[DFT (r2SCAN)] P at the Cu/TaN coincidence phase boundary, (111) plane of Cu against the N-terminated (0001) plane of WC-type TaN, most stable solute position, Γ = 1/0.66 atoms/nm², 4:3 interface supercell, twisted by 30°, TaN lattice strained -0.6% and -0.6% (remark: an idealized interface, with no sites tried inside the TaN): shortest P-N distance from the solute = 1.72 Å, Bader charge of the P solute = 0.32 e, Voronoi volume of the P solute = 10.1 Å³